Simulation summary

Compound & Symmetry & Case & Method & Remark & Result \\
\hline
rock-salt TaC & Fm-3m & interstitial He, in the lowest form on its migration path & RPBE & not checked against measurements & principal value of the isotropic elastic dipole tensor, P (positive = expansive) 12.0 eV \\
zinc-blende InP & F-43m & Mo incorporated on the In sublattice (Mo_In), most favourable atomic arrangement for each defect charge & r2SCAN & the spin is unsure & isotropic elastic dipole in charge state 0 (positive for lattice expansion) -4.3 eV \\